First-principles data

Formula & Case & Functional & Remark & Result \\
\hline
reaction Ru(PhEt)(chd)* → Ru(cyclo[C(CHCH3)CHCHCHCHCH])(chd)* + H* on Ru(10-11) & PhEt: ethylbenzene, chd: 1,3-cyclohexadiene & harmonic transition-state theory on optB88-vdW//rev-vdW-DF2 & the same calculation in rev-vdW-DF2 missed its lab check on barriers & log10 k$_{f}$(200 °C) in s⁻¹ 8.4; log10 k$_{f}$(300 °C) in s⁻¹ 9.2; log10 k$_{f}$(400 °C) in s⁻¹ 9.8; log10 of the site-normalized backward rate constant in s⁻¹ at unit coverages, 300 °C -20.3; log10 of the reactive sticking coefficient at 300 °C 0.0 \\
ZnBr_ads → Zn_ads + Br_ads on the (110) surface of molybdenum & - & harmonic transition-state theory on RPBE//rev-vdW-DF2 & - & log10 k$_{f}$(200 °C) in s⁻¹ 12.0; log10 k$_{f}$(300 °C) in s⁻¹ 12.0; log10 k$_{f}$(400 °C) in s⁻¹ 12.1; log10 of the site-normalized backward rate constant in s⁻¹ at unit coverages, 300 °C 7.8 \\